Computed values

compound	symmetry	theory	result
Hf3Ni2Os3B2	P2/m	r²SCAN	V/N 13.5 Å^3/atom
NiMnS2	Pna21	r2SCAN+rVV10	formation energy -0.73 eV atom⁻¹
NaAuBr4	P-1	HSE	theoretical direct gap Eg^dir 2.00 eV
lithium tetrafluoroberyllate (Li2BeF4)	Pnma	r2SCAN0	theoretical direct gap Eg^dir 12.40 eV; crystallographic density Dx 2.65 g cm⁻³; formation energy with respect to competing phases -6 meV/atom
Co3ZnH	Pm-3m	GGA-PBEsol	net magnetization 0.77 μ_B/atom
rocksalt lead(II) telluride	Fm-3m	HSE06 with spin-orbit coupling	HSE06+SOC band gap 0.19 eV; signed inversion gap at the HSE06 level (positive if normal, negative if inverted) 0.19 eV
Cs2Cu3Zn3Se6	R32	r2SCAN+rVV10	Se p character at EF 61 %
ferrous niobate (FeNb2O6)	P42/mnm	r2SCAN+U	net magnetization 0.00 μ_B/atom
orthorhombic BaZn2As2	-	HSEsol	formation energy -0.83 eV atom⁻¹
YbHF	P4/nmm	r²SCAN	V/N 12.8 Å^3/atom
CsTlTiO3	Cmcm	HSEsol	net magnetization 0.00 μ_B/atom
CeRe2O7	Cmcm	r2SCAN+U	formation energy -2.24 eV atom⁻¹
TaN2H	Pnma	r2SCAN+D4	V/N 8.5 Å^3/atom
silylsodium (NaSiH3)	P63mc	r²SCAN	modulus of elasticity in shear 2 GPa; elastic modulus (E) 7 GPa
Ce2Mg2Al6C7	R-3m	r²SCAN	crystallographic density Dx 4.43 g cm⁻³; formation energy with respect to competing phases 39 meV/atom; cohesive energy 5.32 eV atom⁻¹; N(EF) 0.15 per eV per atom
K4BeAs2	R-3m	r²SCAN	net magnetization 0.00 μ_B/atom